Ba4Ir2Pt2C3N [Fmmm]
functional: r2SCAN meta-GGA
lowest optical phonon at the zone centre (negative if imaginary): 46.04 cm⁻¹